{"formula": "gaseous PHMe", "case": "name: hydrido(methyl)phosphorus", "xc": "binary-encounter-Bethe (BEB) theory on G0W0 levels//ωB97X-D3(BJ)", "remark": "not checked against measurements", "electron-impact ionization rate constant (Maxwellian EEDF, T_e = 2 eV) [m³/s]": 3e-16, "electron-impact ionization rate constant (Maxwellian EEDF, T_e = 3 eV) [m³/s]": 2.2e-15, "electron-impact ionization rate constant (Maxwellian EEDF, T_e = 5 eV) [m³/s]": 1.3e-14, "electron-impact ionization rate constant (Maxwellian EEDF, T_e = 10 eV) [m³/s]": 6e-14}
{"formula": "gaseous AlMe2(OSiH3)", "case": "name: dimethyl(siloxo)aluminium", "xc": "binary-encounter-Bethe (BEB) theory on G0W0 levels//ωB97X-D3(BJ)", "remark": "not checked against measurements", "electron-impact ionization rate constant (Maxwellian EEDF, T_e = 2 eV) [m³/s]": 2.8e-16, "electron-impact ionization rate constant (Maxwellian EEDF, T_e = 3 eV) [m³/s]": 2.7e-15, "electron-impact ionization rate constant (Maxwellian EEDF, T_e = 5 eV) [m³/s]": 1.9e-14, "electron-impact ionization rate constant (Maxwellian EEDF, T_e = 10 eV) [m³/s]": 1.1e-13}
{"formula": "gaseous SiMe2(NEtMe)", "case": "name: (ethylmethylamido)dimethylsilicon", "xc": "binary-encounter-Bethe (BEB) theory on G0W0 levels//ωB97X-D3(BJ)", "remark": "not checked against measurements", "electron-impact ionization rate constant (Maxwellian EEDF, T_e = 2 eV) [m³/s]": 1e-15, "electron-impact ionization rate constant (Maxwellian EEDF, T_e = 3 eV) [m³/s]": 6.1e-15, "electron-impact ionization rate constant (Maxwellian EEDF, T_e = 5 eV) [m³/s]": 3.3e-14, "electron-impact ionization rate constant (Maxwellian EEDF, T_e = 10 eV) [m³/s]": 1.6e-13}
{"formula": "gaseous AlH(tBu)", "case": "name: (tert-butyl)hydridoaluminium", "xc": "binary-encounter-Bethe (BEB) theory on G0W0 levels//ωB97X-D3(BJ)", "remark": "not checked against measurements", "electron-impact ionization rate constant (Maxwellian EEDF, T_e = 2 eV) [m³/s]": 8.4e-16, "electron-impact ionization rate constant (Maxwellian EEDF, T_e = 3 eV) [m³/s]": 5.1e-15, "electron-impact ionization rate constant (Maxwellian EEDF, T_e = 5 eV) [m³/s]": 2.8e-14, "electron-impact ionization rate constant (Maxwellian EEDF, T_e = 10 eV) [m³/s]": 1.3e-13}
{"formula": "gaseous MnCp(C2H4)(CO)2", "case": "name: dicarbonyl(cyclopentadienyl)(ethylene)manganese", "xc": "binary-encounter-Bethe (BEB) theory on Hartree-Fock orbitals with an ωB97M-V threshold", "remark": "not checked against measurements", "electron-impact ionization rate constant (Maxwellian EEDF, T_e = 2 eV) [m³/s]": 7.6e-16, "electron-impact ionization rate constant (Maxwellian EEDF, T_e = 3 eV) [m³/s]": 5e-15, "electron-impact ionization rate constant (Maxwellian EEDF, T_e = 5 eV) [m³/s]": 2.9e-14, "electron-impact ionization rate constant (Maxwellian EEDF, T_e = 10 eV) [m³/s]": 1.5e-13}
{"formula": "gaseous Ga(OH)(Me-amd)2", "case": "name: bis(N,N'-dimethylacetamidinato)(hydroxo)gallium", "xc": "binary-encounter-Bethe (BEB) theory on Hartree-Fock orbitals with an ωB97M-V threshold", "remark": "not checked against measurements", "electron-impact ionization rate constant (Maxwellian EEDF, T_e = 2 eV) [m³/s]": 1.3e-15, "electron-impact ionization rate constant (Maxwellian EEDF, T_e = 3 eV) [m³/s]": 7.7e-15, "electron-impact ionization rate constant (Maxwellian EEDF, T_e = 5 eV) [m³/s]": 4.3e-14, "electron-impact ionization rate constant (Maxwellian EEDF, T_e = 10 eV) [m³/s]": 2.2e-13}
{"formula": "gaseous Mo(iPrCp)2H", "case": "name: hydridobis(isopropylcyclopentadienyl)molybdenum", "xc": "binary-encounter-Bethe (BEB) theory on G0W0 levels//ωB97X-D3(BJ)", "remark": "not checked against measurements", "electron-impact ionization rate constant (Maxwellian EEDF, T_e = 2 eV) [m³/s]": 3.5e-15, "electron-impact ionization rate constant (Maxwellian EEDF, T_e = 3 eV) [m³/s]": 1.8e-14, "electron-impact ionization rate constant (Maxwellian EEDF, T_e = 5 eV) [m³/s]": 9e-14, "electron-impact ionization rate constant (Maxwellian EEDF, T_e = 10 eV) [m³/s]": 4e-13}
{"formula": "gaseous MnO2", "case": "name: manganese dioxide", "xc": "binary-encounter-Bethe (BEB) theory on G0W0 levels//ωB97X-D3(BJ)", "remark": "not checked against measurements", "electron-impact ionization rate constant (Maxwellian EEDF, T_e = 2 eV) [m³/s]": 1e-16, "electron-impact ionization rate constant (Maxwellian EEDF, T_e = 3 eV) [m³/s]": 9.7e-16, "electron-impact ionization rate constant (Maxwellian EEDF, T_e = 5 eV) [m³/s]": 7.1e-15, "electron-impact ionization rate constant (Maxwellian EEDF, T_e = 10 eV) [m³/s]": 4e-14}
{"formula": "gaseous Bi(OH)3", "case": "name: trihydroxobismuth", "xc": "binary-encounter-Bethe (BEB) theory on G0W0 levels//ωB97X-D3(BJ)", "remark": "not checked against measurements", "electron-impact ionization rate constant (Maxwellian EEDF, T_e = 2 eV) [m³/s]": 1.8e-16, "electron-impact ionization rate constant (Maxwellian EEDF, T_e = 3 eV) [m³/s]": 1.7e-15, "electron-impact ionization rate constant (Maxwellian EEDF, T_e = 5 eV) [m³/s]": 1.2e-14, "electron-impact ionization rate constant (Maxwellian EEDF, T_e = 10 eV) [m³/s]": 6.7e-14}
{"formula": "gaseous c-C3F6", "case": "name: hexafluorocyclopropane", "xc": "binary-encounter-Bethe (BEB) theory on G0W0 levels//ωB97X-D3(BJ)", "remark": "not checked against measurements", "electron-impact ionization rate constant (Maxwellian EEDF, T_e = 2 eV) [m³/s]": 3.6e-17, "electron-impact ionization rate constant (Maxwellian EEDF, T_e = 3 eV) [m³/s]": 5e-16, "electron-impact ionization rate constant (Maxwellian EEDF, T_e = 5 eV) [m³/s]": 5.4e-15, "electron-impact ionization rate constant (Maxwellian EEDF, T_e = 10 eV) [m³/s]": 4.4e-14}
{"formula": "gaseous HfCl3(SMe)", "case": "name: trichloro(methanethiolato)hafnium", "xc": "binary-encounter-Bethe (BEB) theory on G0W0 levels//ωB97X-D3(BJ)", "remark": "not checked against measurements", "electron-impact ionization rate constant (Maxwellian EEDF, T_e = 2 eV) [m³/s]": 4.5e-16, "electron-impact ionization rate constant (Maxwellian EEDF, T_e = 3 eV) [m³/s]": 4.2e-15, "electron-impact ionization rate constant (Maxwellian EEDF, T_e = 5 eV) [m³/s]": 2.9e-14, "electron-impact ionization rate constant (Maxwellian EEDF, T_e = 10 eV) [m³/s]": 1.5e-13}
{"formula": "gaseous Mn(CO)", "case": "name: carbonylmanganese", "xc": "binary-encounter-Bethe (BEB) theory on G0W0 levels//ωB97X-D3(BJ)", "remark": "not checked against measurements", "electron-impact ionization rate constant (Maxwellian EEDF, T_e = 2 eV) [m³/s]": 1.1e-15, "electron-impact ionization rate constant (Maxwellian EEDF, T_e = 3 eV) [m³/s]": 5.2e-15, "electron-impact ionization rate constant (Maxwellian EEDF, T_e = 5 eV) [m³/s]": 2e-14, "electron-impact ionization rate constant (Maxwellian EEDF, T_e = 10 eV) [m³/s]": 7.2e-14}